Computed values

Task: estimate the HSE06 hybrid DFT result for the (010) surface of BaCaO2 (Pnma) (5.5 Å film).
Answer: electron affinity 0.89 eV